First-principles data

Formula  Space group  System  Method  Remark  Result
a-InZnO (In:Zn = 5:1)  -  In atom (bonded to 5 O; to 6 O without the defect; 3.66 Å from the defect) at an O vacancy with one H 2.8 Å away (charge -1; as H on metal; the missing O was bonded to 2 In and 1 Zn; the metals nearest to the vacant site are In at 1.8 Å, Zn at 1.9 Å, In at 2.5 Å, Zn at 2.7 Å and In at 3.6 Å)  r²SCAN  not checked against measurements; a learned potential made the glass; it may ionize in a larger cell; metals trap two of the electrons, and in HSE06 such forms are almost never as stable as charge +1; without the cell's charged background, about 0.2 eV higher per unit of positive charge; with the core hole its sign may differ  initial-state ΔBE(In 1s) vs. the In mean in the defect-free film -0.06 eV; defect-induced initial-state shift in the In 1s binding energy of the same atom -0.12 eV
HCOOH* dissociation to CHOH* and O* on the Rh(211) surface with 1.7 preadsorbed EtCp ligands per nm²  -  1.78 nm² cell  r²SCAN+rVV10//rev-vdW-DF2  the same calculation in rev-vdW-DF2 missed its lab check on clean surfaces' barriers; any barrier to entering the layer is left out; the slab's lower magnetic state isn't used  transition-state energy referenced to the vapor-phase reactant -0.32 eV
(31-44) twin boundary in titanium with the hexagonal close-packed structure  -  -  RPBE  the same calculation in r2SCAN missed its lab check; may depend on the cell's size  grain boundary energy 0.770 J/m^2
amorphous Ta₂O₅ surface at a coverage of 4.7 OH per nm²  -  Hf atom (in C8H26HfN4; bonded to 4 N, and to 2 O of the surface) of reacted Hf(NMe2)4 (turned into C8H26HfN4 (with H2 from the slab, on O)), coverage 0.79 per nm²  PBEsol ΔSCF on r²SCAN+rVV10 geometries  not checked against measurements; one small patch, and a learned potential made the glass; the surface is metastable, as it has a lower form; other products may be lower; less sure for a transition metal in a compound  BE(Hf 4f7/2) − BE(Hf 4f7/2, Hf bonded to 4 N in gaseous Hf(NMe2)4) 0.68 eV
wurtzite GaN  P63mc  Mg on Ga's site next to Mg on Ga's site, charge -1, spin 1/2, about Cs symmetry, nucleus: Mg with 4 N at 2.01 to 2.10 Å, part of the defect, 2.1 Å from the atom with the most spin  r²SCAN on HSE06 geometries  -  ²⁵Mg nuclear quadrupole coupling constant 8.99 MHz; N↑ − N↓ in the atom's Voronoi cell 0.010 electrons
monolayer PtSSe on monolayer ZrS₂, Se-Pt-S from the bottom, in AbC BcA stacking  -  sites lettered from the bottom, anions in capitals, strained to a common lattice  HSE06-D3(BJ) on r²SCAN+rVV10 geometries  not checked against measurements  electrostatic potential step Δφ across the slab (vacuum above minus below) -734.6 mV
reaction of H₂O₂ with SiF₂(OH)(CH₂SiH₃) in water to give H₂O and SiF₂(OH)(OCH₂SiH₃)  -  undissociated molecules at 1 mol/L in pure water, no explicit solvent  ωB97M-V/SMD//B3LYP-D4  checked against only a few measurements  ΔG of reaction (25 °C) -296.0 kJ/mol; ΔE_rxn (electronic) -311.8 kJ/mol
the transition state of the gas-phase protolysis SiH3N(CH3)2 + CH3CH2OH → SiH3OCH2CH3 + HN(CH3)2  -  singlet path  ωB97X-D3(BJ)  -  d(H–N) of the forming bond 1.25 Å; H–N Mayer bond order (forming bond) 0.50
tungsten carbide (WC)  P-6m2, No. 187  Ca diffusion by exchange with a vacancy, on W's site, paired with a vacancy of W  optB86b-vdW on r²SCAN geometries  not checked against measurements; activation energies built on it missed their lab check  migration barrier within the (001) plane 4.35 eV; upper bound on the migration barrier for three-dimensional diffusion 4.42 eV; highest transition-state energy among the impurity hops, referenced to the ground-state impurity–vacancy complex 1.00 eV
F⁻ attack on a SiH₂(GeH₃)-GeH₃ cluster representing SiGe with Si–Ge bond rupture in aqueous medium  -  2 further explicit waters, etchant at 1 mol/L, associative path  r²SCAN-D4/SMD//B3LYP-D4  this method missed its lab check  Gibbs free energy of association of the separated reactants into the reactant complex at 25 °C 33.4 kJ/mol; free energy of the Si–F bond-forming transition state TS1 relative to the isolated reactants at 25 °C 54.5 kJ/mol; free energy of intermediate 1 (adduct) at 25 °C with respect to the separated reactants 28.0 kJ/mol; Gibbs free energy of the second intermediate (bond cleaved, new group on the central atom) relative to the separated reactants at 25 °C 59.4 kJ/mol; G(Int3) − G(separated reactants) at 25 °C (Int3: bond cleaved, new group on the centre) 58.2 kJ/mol; TS4 Gibbs energy ΔG referenced to the separate reactants at 25 °C (transfer of hydrogen) 57.8 kJ/mol
OH-terminated SiO₂(101) (α-cristobalite, single silanols, 4.9 OH nm⁻²)  -  etch step (*O)3Si(NH2) + HF(g) + H2O(g) → (*O)2SiF(NH2) + *OH + H2O(g) (HF breaking the Si-O back bond, with H2O as the proton's relay), 1.63 nm² cell  HSE06-D3(BJ)//r²SCAN+rVV10  r2SCAN+rVV10 missed its lab check on barriers; a proton is already shared or passed in the adsorbed state; other bonds change too  Ea (from the adsorbed state) 1.45 eV
4H-silicon carbide  P6₃mc, No. 186  Mg_Si-B_C pair, on the quasi-cubic site of C and the quasi-cubic site of Si, net spin 0 μB at charge -1 and 1 μB at charge -2, in a metastable form at charge -1  DD-r²SCAN  such barriers missed their lab check, and real ones can be far lower  classical barrier to electron trapping by the defect in charge state -1, from configuration-coordinate curves 0.84 eV; ΔEb for e⁻ capture (Marcus), initial charge state -1 0.89 eV; classical activation energy for hole capture at charge -2, from the CC diagram 2.32 eV; Marcus hole-capture barrier, q = -2 1.21 eV
In interstitial near the amorphous Al₂O₃/amorphous InGaZn₄O₇ interface  -  0.7 Å into the amorphous InGaZn4O7 from interface 2, bonded to 5 O at charge +3, bonded to 5 O at charge +1  r²SCAN  one site in one model; one charge is only metastable; includes a wider rearrangement of the stack; the defect moves or rebonds away from this site; not converged with the cell's size; the same calculation in HSE06 missed its lab check  (+3/+2) charge transition level above the VBM of amorphous InGaZn₄O₇ 4.15 eV
amorphous In-Ga-Zn-O (In:Ga:Zn = 3:1:1)  -  O atom (bonded to 2 In and 1 Ga; 2.66 Å from the defect) at interstitial H (charge -1; as H on metal; nearest metals In at 1.7 Å, Ga at 2.4 Å, Ga at 2.9 Å, In at 2.9 Å and In at 3.2 Å)  r²SCAN  such values missed their lab check; a learned potential made the glass; usually not the lowest form at this charge  NQCC C_Q for ¹⁷O 5.53 MHz; asymmetry ηQ of the quadrupole coupling tensor 0.69
Si₃H₈(ads) → SiH₃SiH₂(ads) + SiH₃(ads) on Si-terminated MoSi₂(112) (tetragonal phase) precovered with 14.5×10¹⁴ F atoms/cm²  -  1.24 nm² cell  optB88-vdW//rev-vdW-DF2  the same calculation in rev-vdW-DF2 missed its lab check on clean surfaces' barriers; the surface itself rearranges; the layer rearranges into a higher form than its reference, and a lower one may exist; an adsorbed state may be short-lived; the layer has a lower arrangement that the search missed; counts from the reactant's rearranged layer; may include a further rebuilding of the surface; no saddle, and the path may rise further  highest energy on the proposed pathway, referenced to products adsorbed on separate slabs 1.95 eV
amorphous InGaZnO4 with 6.9 OH per nm²  -  band of the antisymmetric Si-Cl stretch of Cl bonded to Si (3 modes per cell) at the reacting site after the step O-H* + Si2Cl6 → O-Si(SiCl3)Cl2* + HCl (SiCl3 = trichlorosilyl), 1.2 nm² cell  r²SCAN+rVV10  such values missed their lab check in r2SCAN+rVV10; one small patch, and a learned potential made the glass; the product may have lower forms  harmonic wavenumber of the lowest mode in the band 547 1/cm; highest harmonic frequency in the band 579 1/cm
nitrogen vacancy with an added hydrogen atom near the interface of SiO₂ deposited on the polar faces of GaN  -  5.9 Å into the GaN from interface 2, the N face, (000-1), of GaN against SiO2  HSE06  one site in one model; the passivant doesn't stay bonded at the defect; an unsure charge correction; its depth differs with its charge; this method missed its lab check  trap energy ET − EV for the +4/+2 transition, with respect to the GaN valence band 0.32 eV
reconstructed fluorinated rutile TiO₂(110) bearing terminal and bridging F, with 3.5 O/nm² each substituted by 2 F  -  removal of one surface atom as TiF4(g), 1.15 nm² cell  RPBE//r²SCAN+rVV10  not checked against measurements; a rebuilt layer, which a real surface needn't reach; an upper bound; sensitive to the slab's thickness  removal energy at the easiest site found, with any ligands taken from the surface 0.88 eV
gaseous ZnH(hmds)  -  name: (bis(trimethylsilyl)amido)hydridozinc  G0W0@ωB97X-D3(BJ)//ωB97X-D3(BJ)  not checked against measurements  binding energy of occupied level 8, counted from the highest, with levels of like energy grouped 13.5 eV; binding energy of occupied level 9, counted from the highest, with levels of like energy grouped 13.9 eV; binding energy of occupied level 10, counted from the highest, with levels of like energy grouped 14.1 eV; binding energy of occupied level 11, counted from the highest, with levels of like energy grouped 14.3 eV; binding energy of occupied level 12, counted from the highest, with levels of like energy grouped 14.5 eV; binding energy of occupied level 13, counted from the highest, with levels of like energy grouped 14.6 eV
amorphous In-Ga-Zn-O (In:Ga:Zn = 2:1:2)  -  H atom (of a hydroxyl; nearest O at 0.998 and 1.61 Å; its O has Zn at 2.07 Å (which has 4 O), In at 2.13 Å (6 O), In at 2.19 Å (5 O)) at interstitial H (charge +1; as a hydroxyl; nearest metals Zn at 2.4 Å, Zn at 2.4 Å, In at 2.5 Å, In at 2.6 Å and Ga at 2.7 Å)  LAK on r²SCAN geometries  such values missed their lab check, which had only other elements; a learned potential made the glass  ²H quadrupole coupling C_Q (eQV_zz/h) 0.188 MHz; asymmetry ηQ of the quadrupole coupling tensor 0.05
an NbOI2-type monolayer of NbOCl2  -  at +4% strain along the halogen-bridged axis with the other axis held, in a form with the cell's two metals shifted opposite ways, on the polar form's lattice  LDA  not checked against measurements  E − E_polar 1.1 meV per 8-atom cell
alpha-quartz GeO2  P3121  C on O's site next to a vacancy of O, in the lowest form on its migration path  PBEsol  a rival form or path lies close; not checked against measurements  defect relaxation volume for q = 0 -2.7 Å³
SiH₃SiH₂ on Mo(321) with 5.4 preadsorbed Si atoms per nm²  -  1.11 nm² cell  rev-vdW-DF2  this method missed its lab check on clean surfaces; a bond is so stretched that an adsorbate may be little more than its pieces; an adsorbate has partly split; an adsorbed state may be short-lived; the clean surface was searched harder than the layer  change in adsorption energy relative to the clean surface (positive = weaker binding) 0.44 eV
a 2-atom Pd cluster on monolayer MoTe2  -  lowest form found, unreacted with the surface  r²SCAN+rVV10  this method missed its lab check  Eb/n relative to isolated adatoms (positive = attractive) -0.09 eV; energy to remove one atom from the cluster as an isolated adatom -0.19 eV; E_bind per atom, free-atom reference (positive = stable) 2.77 eV
the first intermediate in the aqueous cleavage of the Si-O bond of SiF3-OSiH3 (a cluster model of SiO2) by HF  -  1 further explicit water, etchant at 1 mol/L, associative path; at this point: adduct  B3LYP-D4/C-PCM  -  distance between the central Si and the leaving O 1.695 Å
a-GaZnO (Ga:Zn = 1:5)  -  O atom (bonded to 1 Ga and 2 Zn at 1.84 to 1.96 Å) (the lower in coupling of 2 such), defect-free, quenched sample 4  HSE06 on r²SCAN geometries  such values missed their lab check; a learned potential made the glass  NQCC C_Q for ¹⁷O 2.75 MHz
formation of Al(GeH₃)(CH₃)₂ from AlH(CH₃)₂ and GeH₂ via gas-phase insertion  -  -  ωB97X-D3(BJ)  -  aluminum–hydrogen distance across the broken bond in the product 3.36 Å; BO_Mayer(Al–H) of the broken bond in the product 0.00; Al–Ge internuclear separation for the product's new bond 2.47 Å; Mayer bond order (MBO) of the newly formed Al–Ge bond in the product 0.91; Ge–H internuclear separation for the product's new bond 1.55 Å; Mayer bond order (MBO) of the newly formed Ge–H bond in the product 0.95
polar o-HfO₂ with 12.5% of the cations replaced by Gd and 3.12% of the O sites left vacant as compensation  -  (111) film at +2% biaxial strain, one quasi-random Hf28Gd4O62 cell, uniform polarization reversal with oxygen crossing the cation planes, through Pbcm  LDA  the same calculation in r2SCAN+rVV10 missed its lab check; real films switch at far lower fields  intrinsic Ec from the steepest slope of the path (forward) 23.5 MV/cm; theoretical intrinsic coercivity from the steepest slope of the polarization-reversal path, backward 31.6 MV/cm
HfO2  Pca21  Ti on Hf's site next to interstitial O, charge -1, spin 1/2, about C1 symmetry, nucleus: Hf with 8 O at 2.05 to 2.39 Å, 4.37 Å from the atom with the most spin  HSE06  this charge is never the stable one; the electron may be partly the host's own; the isotropic part lacks core polarization  smallest-magnitude principal value of the ¹⁷⁷Hf hyperfine tensor -1.85 MHz; ¹⁷⁷Hf principal hyperfine coupling constant (middle by magnitude) -1.87 MHz; principal component of A(¹⁷⁷Hf) with the largest absolute value 5.56 MHz
amorphous In-Ga-Zn-O (In:Ga:Zn = 5:1:6)  -  O atom (bonded to 4 In; 2.94 Å from the defect) at an O vacancy (charge +2; the missing O was bonded to 2 In and 2 Zn; nearest metals Zn at 2.1 Å, In at 2.2 Å, In at 2.6 Å, Zn at 2.8 Å and Zn at 3.1 Å)  HSE06 on r²SCAN geometries  such values missed their lab check; a learned potential made the glass  NQCC C_Q for ¹⁷O 4.87 MHz
near-interface V_Ga, fully strained (pseudomorphic) Al₀.₅Ga₀.₅N on GaN(0001)  -  1.0 Å into the GaN from interface 1, the Ga face, (0001), of GaN against Al0.5Ga0.5N, at a site bonded to 4 N, Fermi level at the VBM of GaN, against α-Ga  HISS  one site in one model; a hybrid's energy for a metal is a doubtful reference; not checked against measurements  E^f (q = 0) 7.94 eV; E^f (q = -1) 9.72 eV; E^f (q = -2) 12.00 eV; E^f (q = -3) 14.71 eV
zinc-blende GeSi  -  Nb_Si center, an ordered alloy, charge +1, atom: Ge with 3 Si at 2.47 Å and 1 Nb at 2.82 Å, 2.8 Å from the defect  r²SCAN ΔSCF  such values missed their lab check; one k-point can split like atoms by about 0.3 eV  ΔBE(Ge 2p) vs. defect-free bulk 0.06 eV; initial-state contribution to the Ge 2p core-level shift relative to the perfect crystal 0.12 eV; ΔEB(Ge 2p) due to final-state effects (vs. the pristine host) -0.06 eV